Calculated properties

monoclinic Sr2CaWO6, Ni(W), at the allowed chemical potentials that minimize its formation energy / r2SCAN with HSE06 band edges (remark: further charges may be stable) / formation energy with the Fermi level at midgap 1.16 eV
ErMoO4Cl (space group C2/m, #12), Nb(Mo), at the allowed chemical potentials that minimize its formation energy / r2SCAN with HSE06 band edges (remark: further charges may be stable) / formation energy with the Fermi level at midgap 1.67 eV
BaGe2O5 (space group Cmce, #64), Cl(O), 8e (0.25, 0.25, 0.25), under optimal growth conditions for forming this defect / r2SCAN with HSE06 band edges / formation energy with the Fermi level at midgap 1.44 eV
Rb2Cd(SeO3)2 (space group R-3m), interstitial Rb, in the growth that favours it most / r2SCAN with HSE06 band edges (remark: further charges may be stable) / formation energy with the Fermi level at midgap 2.70 eV
Ca3Al2O6 (space group I4/mmm), Ca on Al's site, in the growth that favours it most / r2SCAN with HSE06 band edges / formation energy with the Fermi level at midgap 1.44 eV
ZnTiF6 (space group R-3), Nb on Ti's site, in the growth that favours it most / r2SCAN with HSE06 band edges (remark: further charges may be stable) / formation energy with the Fermi level at midgap -1.99 eV
ordered Ba0.75Sr0.25O (space group Cmmm, #65), H(i), at the allowed chemical potentials that minimize its formation energy / r2SCAN with HSE06 band edges / formation energy with the Fermi level at midgap 0.41 eV
o-HfO2 (space group Pca21, #29), As(Hf), at the allowed chemical potentials that minimize its formation energy / r2SCAN with HSE06 band edges / formation energy with the Fermi level at midgap 0.95 eV
Ba2SrWO6 (space group C2/m, #12), La(Ba), at the allowed chemical potentials that minimize its formation energy / r2SCAN with HSE06 band edges (remark: further charges may be stable) / formation energy with the Fermi level at midgap -0.66 eV
ordered Cd0.2Zn0.8O (space group I-4m2, #119), Cl(O), 4f (0, 0.5, 0.06), growth limit minimizing the defect's ΔHf / r2SCAN with HSE06 band edges (remark: further charges may be stable) / formation energy with the Fermi level at midgap -0.25 eV
Sr4Bi2O9 (space group P21/c), Cl on O's site, site 4e at 0.46 0.03 0.69, in equilibrium with the phases into which the crystal would decompose / r2SCAN with HSE06 band edges (remark: further charges may be stable) / formation energy with the Fermi level at midgap 1.20 eV
LiHo3Ge2O8F2 (space group C2/c, #15), Sb(Ge), at the allowed chemical potentials that minimize its formation energy / r2SCAN with HSE06 band edges / formation energy with the Fermi level at midgap 0.82 eV